DFT results

compound	space group	functional	√⟨u²⟩ per Cartesian component for Sb at 298 K [Å]	√⟨u²⟩ per Cartesian component for Se at 298 K [Å]
Sb4Se3	R-3m	r2SCAN+rVV10	0.135	0.119